formula & space group & theory & magnitude of the largest Mn magnetic moment within atomic spheres [μ_B] \\
\hline
MnTeO$_{3}$ & Pnma & hybrid DFT (HSE06) & 4.27 \\